First-principles data

| Compound | Space group | Case | Method | Computed band-gap energy [eV] |
|---|---|---|---|---|
| Ti2CoCu | Fm-3m | (110) facet, 6.3 Å thick film | DFT-HSE06 | 0.00 |
| Ti3MoAl2 | Cmmm | - | optPBE-vdW | 0.00 |
| Hf4NbN5 | I4/m | (001) facet, 4.5 Å thick film | DFT-r2SCAN | 0.00 |
| Mg2CoBr6 | P-31m | - | HSEsol | 3.53 |
| CaInBr3 | - | (010) film, about 14 Å thick | DFT (LDA) | 2.65 |
| Ti8Nb | I4/mmm | (110) facet, 18.4 Å thick film | DFT-HSE06 | 0.00 |
| perovskite bismuth indate | Pna21 | - | rSCAN | 3.42 |
| Ba3SrZn3F14 | P31m | - | DFT-HSE06 | 7.40 |